HfVTi2N4 (Cmmm) by PET-OMAD-S (machine-learned potential) → frequency of the lowest Γ-point optical mode (negative values denote imaginary frequencies) -123.9 1/cm
SrOs2O6 (P-31m, #162), +0.5% (0001) biaxial strain by DFT (r2SCAN) → frequency of the lowest Γ-point optical mode (negative values denote imaginary frequencies) 101.4 1/cm
ZnPt2In (Pmm2, #25) by AM05 → frequency of the lowest Γ-point optical mode (negative values denote imaginary frequencies) 47.67 1/cm
BaRh2Zn (R-3m) by hybrid DFT (HSE06) → frequency of the lowest Γ-point optical mode (negative values denote imaginary frequencies) 41.66 1/cm
Sr2SCl2 (R-3m, #166), lattice fixed to that of Sr2SBr2 by HSE06+D3 → frequency of the lowest Γ-point optical mode (negative values denote imaginary frequencies) 63.78 1/cm
Bi2Si2O7 (C2/m, #12), at 6 GPa by DFT (r2SCAN) → frequency of the lowest Γ-point optical mode (negative values denote imaginary frequencies) 62.79 1/cm, ⟨ε∞⟩ 4.042, direction-averaged n(0) 2.010
BaNa2La (P4/mmm, #123) by PET-OMAD-S (machine-learned potential) → frequency of the lowest Γ-point optical mode (negative values denote imaginary frequencies) 29.26 1/cm
MgNi2Ga (P4/mmm, #123), lattice fixed to that of MgPd2Ga by SOGGA → frequency of the lowest Γ-point optical mode (negative values denote imaginary frequencies) 89.42 1/cm
YBS3 (C2/m), +1.5% biaxial strain in the (001) plane by PET-OMAD-S (machine-learned potential) → frequency of the lowest Γ-point optical mode (negative values denote imaginary frequencies) 98.94 1/cm
WPtCu (P4/nmm, #129), +2% (110) biaxial strain by MACE-MPA-0 (machine-learned potential) → frequency of the lowest Γ-point optical mode (negative values denote imaginary frequencies) 39.90 1/cm
SrAg2Se2 (P-3m1) by hybrid DFT (HSE06) → frequency of the lowest Γ-point optical mode (negative values denote imaginary frequencies) 52.54 1/cm
D022 TaPd3 (I4/mmm, #139), +3.6% strain along the [100] axis, no transverse cell relaxation by hybrid DFT (HSE06) → frequency of the lowest Γ-point optical mode (negative values denote imaginary frequencies) 98.47 1/cm